DFT results

Within PBEsol ΔSCF on r²SCAN geometries, a nitrogen substitutional on phosphorus (NP) in ZB InP (charge 0, atom: P with 4 In at 2.55 to 2.59 Å, 4.1 Å from the defect) (remark: such values missed their lab check, which had only other elements; one k-point can split like atoms by about 0.3 eV) is found to have a P 2p core-level binding energy shift from the defect-free crystal of -0.01 eV.

Within PBEsol ΔSCF on HSE06 geometries, a P atom (bonded to 3 In at 2.51 to 2.54 Å; 2.0 Å into the InP from the interface) in a stack of HfO2/In-terminated InP(001) (remark: atoms' shifts narrowly missed their lab check; one small model of the interface) is found to have a phosphorus 2p binding energy minus its average over the interior of the InP of -0.40 eV, an initial-state P 2p CLS (vs. InP interior average) of -0.39 eV and a core-hole screening contribution to the P 2p shift with respect to the average line in the interior of the InP of -0.01 eV.